Calculated properties

[r2SCAN] orthorhombic HfIrPtCu [Pmmm]: ε2^inter(3 eV) = 25, ε2^inter(5 eV) = 11
[r2SCAN] orthorhombic CaNiGe2 [Cmcm]: ε2^inter(0.5 eV) = 41, ε2^inter(0.75 eV) = 32, ε2^inter(1 eV) = 23, ε2^inter(1.25 eV) = 15, ε2^inter(1.5 eV) = 12, ε2^inter(2 eV) = 11
[r2SCAN] hexagonal Mg2Cu3In [P6_3/mmc]: ε2^inter(3 eV) = 11, ε2^inter(5 eV) = 3.9
[r2SCAN] rhombohedral V3C2 [R-3c]: ε2^inter(0.5 eV) = 50, ε2^inter(0.75 eV) = 50, ε2^inter(1 eV) = 44, ε2^inter(1.25 eV) = 40, ε2^inter(1.5 eV) = 32, ε2^inter(2 eV) = 24